CrSBr in P42/mmc, transition: Curie by PBE force theorem -> Curie–Weiss temperature from the magnetic force theorem 147 K